DFT results

With r²SCAN, we obtain for In1 Na1 (Fd-3m) (+1.2% biaxial strain in the (001) plane) an electron-phonon resistivity at 300 K of 27 μΩ-cm.
Calculations on Ge1 Sb1 Ti1 (P4/nmm) with GGA-PBEsol yield an electron-phonon resistivity at 300 K of 21 μΩ-cm.
Calculations on purple plague (AuAl2) (Fm-3m) (+1.6% biaxial strain in the (110) plane, other dimensions held) with GGA-PBEsol yield an electron-phonon resistivity at 300 K of 6 μΩ-cm. Experimentally, unstrained AuAl2 (face-centred cubic, Fm-3m) has a resistivity of 7.9 μΩ cm.
Calculations on Ti2AlC MAX phase (P63/mmc) (+1.5% biaxial strain in the (0001) plane) with GGA-PBEsol yield an electron-phonon resistivity at 300 K of 12 μΩ-cm. When unstrained Ti2AlC (P63/mmc) is measured, the resistivity is 22.6 μΩ cm (298 K, electrical conductivity).